First-principles data

aqueous Si-O scission with H2PO4⁻ as the etching species (Si(OSiH3)2(OH)-OH cluster for SiO2), 3 further explicit waters, etchant at 1 mol/L, associative path by ωB97M-V/SMD//B3LYP-D4 (remark: this method missed its lab check) => electronic energy of the reactant complex relative to the isolated reactants -51.5 kJ mol⁻¹, relative electronic energy of TS1 (Si–O bond forming, separated reactants = 0) -41.2 kJ mol⁻¹, relative electronic energy of the first intermediate (adduct, separated reactants = 0) -43.3 kJ mol⁻¹, electronic energy ΔE of the second TS (transfer of H) measured from the separated reactants -16.1 kJ mol⁻¹, E_elec rel. to isolated reactants (2nd intermediate, adduct) -30.1 kJ mol⁻¹, electronic energy of TS3 (Si-O bond cleavage) relative to the separated reactants -27.1 kJ mol⁻¹
wurtzite (B4) ZnO with a bare (10-10) surface, surface Zn atom (bonded to 3 O, and to N of the adsorbate; level with the adsorbate-free surface's top heavy atom; one of 2 alike) beside the adsorbed product of the step ZrCp(NMe2)3 → Zr(C5H5)(NMe2)2* + NMe2*, coverage 0.75 per nm² by HSE06 ΔSCF on r²SCAN+rVV10 geometries (remark: its lab check passed, but had no case like this; the product may have lower forms) => Zn 2p3/2 core-level shift with respect to the substrate line 0.64 eV
amorphous In-Ga-Zn oxide (In:Ga:Zn = 1:4:1), Ga atom (bonded to 5 O; 3.76 Å from the defect) at an O vacancy (charge +2; the missing O was bonded to 2 Ga and 1 Zn; nearest metals Ga at 2.0 Å, Ga at 2.3 Å, Ga at 2.6 Å, Zn at 2.7 Å and In at 3.4 Å) by HSE06 on r²SCAN geometries (remark: such values missed their lab check; a learned potential made the glass; includes a lasting rearrangement of the glass) => C_Q (e²qQ/h) of ⁷¹Ga 10.4 MHz
gaseous Mo(C2Me2)(CO)4, name: (2-butyne)tetracarbonylmolybdenum by binary-encounter-Bethe (BEB) theory on G0W0 levels//ωB97X-D3(BJ) (remark: not checked against measurements) => maximum of the total ionization cross section σ_ion(E) for electron collisions 28.6 Å², incident electron energy at maximum ionization cross section 80 eV
Si–O bond rupture on acid hydrolysis of Si(OH)2F-OH with H3O⁺ in aqueous medium, 3 further explicit waters, etchant at 1 mol/L, associative path by DLPNO-CCSD(T)/CBS//B3LYP-D4 plus ωB97M-V/SMD solvation (remark: this method missed its lab check; the change with temperature is unreliable; probably too high, as the hydronium must stay beside the bond) => log10 of the Eyring rate constant per bond (s⁻¹) at 80 °C and 1 M etchant 1.1, log10 of the Eyring rate constant per bond (s⁻¹) at 160 °C and 1 M etchant 1.4
the aqueous conversion of [TeO(C3H3O4)2(OH)3]⁻ (octahedral, singlet, ligand bound by 2 carboxyl O, protonated at carboxyl O ×2) to [TeO(C3H2O4)(C3H3O4)(OH)2]⁻ (octahedral, singlet, ligand bound by 3 carboxyl O, protonated at carboxyl O), balanced by liquid water; ligand, in any protonation state: malonate by r²SCAN-D4/SMD//B3LYP-D4 with no outer waters (remark: not checked against measurements) => ΔG°(25 °C) 0.4 kJ mol⁻¹
hydroxylated m-HfO2(-111) surface (OH coverage: 2.3 nm⁻² terminal, 2.3 nm⁻² bridging), band of the torsion of OH bonded to Hf (one mode per cell) at the reacting site before the step O-H* + ZrCl4 → O-ZrCl3* + HCl, 1.3 nm² cell by r²SCAN+rVV10 => proportion of the band due to the named motion 61 %
Hf(NMe2)4 adsorbed on AlN(10-10), with one OH on each top Al and one H on each top N, coverage 1.08 per nm², reacted: split into HfC6H18N3 (on O) and C2H7N (with H from the surface, unbound), 1 Hf-N bond opened by rev-vdW-DF2//r²SCAN+rVV10 (remark: not checked against measurements; the surface is metastable, as it has a lower form; other products may be lower) => reactive adsorption energy relative to the gas-phase molecule (negative = exothermic) -2.14 eV
the reaction CuCl* + H* → Cu* + HCl* on Al/Cu-terminated θ-CuAl2(101) by rev-vdW-DF2 (remark: this method missed its lab check; the saddle is only one stage's, and another may be higher; DFT didn't follow the whole path) => activation energy relative to the separately adsorbed reactants 1.56 eV
amorphous oxide of In and Zn in the atomic ratio 1:2, O atom (bonded to 1 In and 3 Zn at 1.94 to 2.15 Å), defect-free, quenched sample 3 by HSE06 on r²SCAN geometries (remark: such values missed their lab check; a learned potential made the glass) => C_Q(¹⁷O) -2.52 MHz
Cl–Si(100)(2×1) with one Si–Cl bond per dimer atom, I atom (bonded to Si of the surface) of reacted TiI4 (split into ClI3Ti (with Cl from the slab, with no bond to the surface) and I (on Si)), coverage 0.85 per nm² by PBEsol ΔSCF on r²SCAN+rVV10 geometries (remark: its lab check passed, but had no case like this; other products may be lower) => I 3d5/2 binding energy (referenced to the vacuum level of the adsorbate-free surface, calibrated to one measured line) 624.95 eV
surface obtained by adding 8.9 Br atoms per nm² to bare Al(110), recoil ejection of Br from the surface, kick along the outward normal to the Br atom, which has 1 Br-Al bond to the surface and is outermost, 0.90 nm² cell at 0 K by r²SCAN+rVV10 on r²SCAN geometries (remark: the same calculation in r2SCAN missed its lab check on differences between elements' cohesive energies) => energy to remove a neutral Br atom to infinity without relaxation 4.46 eV
ordered Hf0.5Zr0.5O2 (space group Pc), Mg-Y pair (Mg_{Hf}–Y_{Hf}), polar orthorhombic phase, Hf and Zr in alternate (001) planes, charge 0, spin 1/2, about C1 symmetry, nucleus: Mg with 6 O at 1.98 to 2.32 Å, part of the defect, 3.04 Å from the atom with the most spin by r²SCAN on HSE06 geometries (remark: a lower, rearranged state exists; the isotropic part lacks core polarization) => isotropic hyperfine constant a(²⁵Mg) 0.35 MHz, b(²⁵Mg) = (A∥ − a)/2 -0.11 MHz
diffusion of the interstitial O along the Σ3 (112)[1-10] symmetric tilt grain boundary in CsCl-type RuAl by PBEsol (remark: not checked against measurements) => segregation energy relative to the same defect in bulk RuAl (negative = favourable) -0.58 eV
a-InGaZnO (In:Ga:Zn = 5:1:3), In atom (neighbours O at 2.02, 2.09, 2.24 and 2.28 Å; nearest metal Zn at 3.17 Å; 1.91 Å from the defect) at an O vacancy with one H 2.3 Å away (charge 0; as H on metal; the missing O was bonded to 3 In and 1 Zn; the metals nearest to the vacant site are In at 1.9 Å, In at 2.0 Å, In at 2.7 Å, Zn at 2.7 Å and In at 3.4 Å) by HSE06 on r²SCAN geometries (remark: a learned potential made the glass; the structure isn't a minimum in HSE06; this form is never the stable one in HSE06) => atomic s spin population ρs in the PAW sphere 0.048 electrons, p-orbital spin population in the atom's PAW sphere 0.051 electrons, net spin of d character in the atom's projector augmented-wave sphere 0.015 electrons
CHOH on Ru(0001) with 2.9 preadsorbed PF3 per nm², 1.02 nm² cell by r²SCAN+rVV10//rev-vdW-DF2 (remark: the same calculation in rev-vdW-DF2 missed its lab check on clean surfaces; an adsorbed state may be short-lived) => formation energy relative to CH4(g), H2O(g) and H2(g) 1.19 eV